Simulation summary

Calculations on the H2 interstitial in amorphous In-Zn oxide with a cation ratio of In:Zn = 1:1 with HSE06 (remark: a learned potential made the glass; not checked against measurements) yield a standard deviation σ over sites neighbouring voids of the smallest single-jump energy barrier for H2 to form a metal–hydrogen bond and an OH group in the 0 charge state of 0.17 eV and a σ of the lowest single-hop migration energy Em of H2 over void-adjacent sites (q = 0) of 0.32 eV.